- As4O7 in P-1: DD-r²SCANH calculated electronic band gap 4.9 eV
- KRb3Br3ClF4 in Amm2: HSE06 calculated electronic band gap 3.7 eV
- Ti4NiZn in P4/mmm: vdW-DF3-opt2 calculated electronic band gap 0.0 eV
- ZnAg in R-3m: HSE06 calculated electronic band gap 0.0 eV [observed: ZnAg (phase not stated): band gap = 0 eV (metallic, no gap)]
- PdAl5 in I4/mcm: SG4 calculated electronic band gap 0.0 eV
- SrPt2B2N in I4/mmm, at 5 GPa: HSE06 calculated electronic band gap 0.0 eV
- aluminum monosulfide (AlS) in P63/mmc, at 3 GPa: r²SCAN+D3(BJ) calculated electronic band gap 1.6 eV
- silver telluride (Ag2Te) in P212121: HISS calculated electronic band gap 0.6 eV [observed: Ag2Te (P21/c): band gap = 0.06 eV (bulk)]